DFT results

| crystal | system | functional | remark | result |
|---|---|---|---|---|
| bare Si(100), with buckled dimers (p(2×2)) | Cl atom (in Cl5Si2; bonded to Si; Cl-Si 2.09 Å) of reacted Si2Cl6 (split into Cl5Si2 (on Si) and Cl (on Si)), coverage 0.85 per nm² | HSE06 ΔSCF on r²SCAN+rVV10 geometries | not checked against measurements; other products may be lower | chemical shift ΔEb of the chlorine 2p3/2 binding energy relative to chlorine bonded to silicon in Si2Cl6 vapour -1.29 eV |
| dehydrated amorphous SiO2 with strained, exposed Si sites and 1.4 free OH/nm² | Cl atom (bonded to Ta; one of 5 alike) of intact adsorbed TaCl5, surface coverage 0.69 nm⁻² | HSE06 ΔSCF on r²SCAN+rVV10 geometries | not checked against measurements; one small patch, and a learned potential made the glass; the surface is metastable, as it has a lower form; at best metastable, as a reacted form is lower; a bond of the surface opens | Cl 2p3/2 binding energy shift vs. Ta-bonded Cl in gaseous TaCl5 (Cl–Ta bond length 2.27 Å) -3.11 eV |
| clean Ge(100)-p(2×2) with buckled dimers | Cl atom (in CH3AlCl; bonded to Al) of reacted AlMe2Cl (split into CH3AlCl (on Ge) and CH3 (on Ge)), surface coverage 0.78 nm⁻² | PBEsol ΔSCF on r²SCAN+rVV10 geometries | not checked against measurements; other products may be lower | core-level Cl 2p3/2 binding-energy shift (relative to Cl bonded to Al in gaseous AlMe2Cl) -2.11 eV |
| C-type (bixbyite) In2O3(111) without adsorbates | Cl atom (in Cl3Hf; bonded to Hf; Cl-Hf 2.32 Å) of the adsorbed product of the step HfCl4 → HfCl3* + Cl*, surface coverage 0.56 nm⁻² | r²SCAN ΔSCF on r²SCAN+rVV10 geometries | not checked against measurements; the product may have lower forms | chemical shift ΔEb of the chlorine 2p3/2 binding energy relative to chlorine bonded to hafnium in HfCl4 vapour -2.45 eV; initial-state part of BE(Cl 2p3/2) − BE(2p3/2 of Hf-bonded Cl in HfCl4 gas) -1.44 eV; Cl 2p3/2 final-state shift (screening part only) vs. Hf-bonded Cl in HfCl4(g) -1.01 eV |
| clean RuAl(110) surface | Cl atom (in Cl3MoO; bonded to Mo, and to Al and Ru of the surface) of reacted MoOCl4 (split into Cl3MoO (on Al and Ru) and Cl (on Al and Ru)), surface coverage 1.00 nm⁻² | RPBE ΔSCF on r²SCAN+rVV10 geometries | not checked against measurements; other products may be lower | Cl 2p3/2 XPS chemical shift referenced to Cl bonded to Mo in the free MoOCl4 molecule after addition of the adsorbate-free surface's work function -2.53 eV |
| adsorbate-free Ru(0001) | Cl atom (bonded to Mo, and to 2 Ru of the surface; one of 2 alike) of intact adsorbed MoO2Cl2, surface coverage 0.99 nm⁻² | r²SCAN ΔSCF on r²SCAN+rVV10 geometries | not checked against measurements; partly dissociated, with a bond stretched by over 18%; at best metastable, as a reacted form is lower | Cl 2p3/2 XPS chemical shift referenced to Cl bonded to Mo in the free MoO2Cl2 molecule after addition of the adsorbate-free surface's work function -2.76 eV; Cl 2p3/2 BE shift, initial-state part (adsorbate-free surface WF added, reference: Cl bonded to Mo in gas-phase MoO2Cl2) 0.12 eV; core-hole screening part of the Cl 2p3/2 CLS relative to Cl bonded to Mo in an isolated MoO2Cl2 molecule, with the pre-adsorption surface work function added to the binding energy -2.88 eV |
| adsorbate-free Cu(111) | Cl atom (in C3H7Cl2Si; bonded to Si) of reacted Si(nPr)Cl3 (split into C3H7Cl2Si (on Cu) and Cl (on Cu)), surface coverage 1.14 nm⁻² | PBEsol ΔSCF on r²SCAN+rVV10 geometries | not checked against measurements; other products may be lower | core-level Cl 2p3/2 binding-energy shift (relative to Cl bonded to Si in gaseous Si(nPr)Cl3, after adding the adsorbate-free surface's work function) -2.28 eV |
| bare Al(111) | Cl atom (bonded to Ti, and to Al of the surface; one of 2 alike) of intact adsorbed TiCl4, coverage 0.91 per nm² | PBEsol ΔSCF on r²SCAN+rVV10 geometries | not checked against measurements | Cl 2p3/2 XPS chemical shift referenced to Cl bonded to Ti in the free TiCl4 molecule after addition of the adsorbate-free surface's work function -3.04 eV |
| β-Si3N4(0001) with 6.0 NH2 and 6.0 NH per nm² | Cl atom (in AlCl2; bonded to Al; accepting an H bond from N; one of 2 alike) of the adsorbed product of the step N-H* + AlCl3 → N-AlCl2* + HCl, coverage 0.67 per nm² | HSE06 ΔSCF on r²SCAN+rVV10 geometries | not checked against measurements; the product may have lower forms | chemical shift ΔEb of the chlorine 2p3/2 binding energy relative to chlorine bonded to aluminum in AlCl3 vapour -3.78 eV |
| adsorbate-free Rh(111) | Cl atom (bonded to 3 Rh of the surface; one of 2 alike) of reacted SOCl2 (split into OS (on Rh) and 2 × Cl (on Rh)), surface coverage 1.01 nm⁻² | RPBE ΔSCF on r²SCAN+rVV10 geometries | not checked against measurements; other products may be lower | Cl 2p3/2 XPS chemical shift referenced to Cl bonded to S in the free SOCl2 molecule after addition of the adsorbate-free surface's work function -2.72 eV |
| adsorbate-free Mo(110) | Cl atom (bonded to Ta, and to 2 Mo of the surface; one of 2 alike) of intact adsorbed TaCl5, surface coverage 0.89 nm⁻² | r²SCAN ΔSCF on r²SCAN+rVV10 geometries | not checked against measurements; at best metastable, as a reacted form is lower | Cl 2p3/2 CLS w.r.t. Ta-bound Cl in TaCl5(g) (heavy-neighbour distance 2.27 Å, adsorbate-free surface WF added) -2.46 eV; initial-state part of the Cl 2p3/2 shift (relative to Cl bonded to Ta in gaseous TaCl5, 2.27 Å from its heavy neighbour, after adding the adsorbate-free surface's work function) 0.12 eV; final-state (screening) part of the Cl 2p3/2 shift (relative to Cl bonded to Ta in gaseous TaCl5, 2.27 Å from its heavy neighbour, after adding the adsorbate-free surface's work function) -2.58 eV |
| clean α-Al2O3(0001) | Cl atom (bonded to Si, and to Al of the surface; one of 2 alike) of intact adsorbed SiH2Cl2, surface coverage 0.73 nm⁻² | HSE06 ΔSCF on r²SCAN+rVV10 geometries | not checked against measurements; at best metastable, as a reacted form is lower | chemical shift ΔEb of the chlorine 2p3/2 binding energy relative to chlorine bonded to silicon in SiH2Cl2 vapour 0.18 eV |
| clean NiAl(110) surface | Cl atom (in Cl3Si; bonded to Si, and to Al of the surface) of reacted SiCl4 (split into Cl3Si (on Al and Ni) and Cl (on Al and Ni)), surface coverage 1.08 nm⁻² | r²SCAN ΔSCF on r²SCAN+rVV10 geometries | not checked against measurements; other products may be lower | Cl 2p3/2 XPS chemical shift referenced to Cl bonded to Si in the free SiCl4 molecule after addition of the adsorbate-free surface's work function -2.69 eV; Cl 2p3/2 BE shift, initial-state part (adsorbate-free surface WF added, reference: Cl bonded to Si in gas-phase SiCl4) 0.02 eV; core-hole screening part of the Cl 2p3/2 CLS relative to Cl bonded to Si in an isolated SiCl4 molecule, with the pre-adsorption surface work function added to the binding energy -2.71 eV |
| clean monoclinic ZrO2(-111) slab | Cl atom (in ClH2Si; bonded to Si, and to Zr of the surface) of reacted SiH2Cl2 (split into ClH2Si (on O and Zr) and Cl (on Zr)), surface coverage 0.75 nm⁻² | PBEsol ΔSCF on r²SCAN+rVV10 geometries | not checked against measurements; other products may be lower | chemical shift ΔEb of the chlorine 2p3/2 binding energy relative to chlorine bonded to silicon in SiH2Cl2 vapour -1.31 eV |
| adsorbate-free Ir(111) | Cl atom (in Cl2Si; bonded to Si, and to Ir of the surface) of reacted SiH2Cl2 (split into Cl2Si (on Ir) and 2 × H (on Ir)), surface coverage 0.98 nm⁻² | RPBE ΔSCF on r²SCAN+rVV10 geometries | not checked against measurements; other products may be lower | Cl 2p3/2 XPS chemical shift referenced to Cl bonded to Si in the free SiH2Cl2 molecule after addition of the adsorbate-free surface's work function -2.18 eV |
| bare a-InGaZnO4 | Cl atom (bonded to Ga of the surface) of reacted Si2Cl6 (split into Cl5Si2 (on O and Zn) and Cl (on Ga)), surface coverage 0.86 nm⁻² | PBEsol ΔSCF on r²SCAN+rVV10 geometries | not checked against measurements; one small patch, and a learned potential made the glass; other products may be lower | chemical shift ΔEb of the chlorine 2p3/2 binding energy relative to chlorine bonded to silicon in Si2Cl6 vapour -1.78 eV |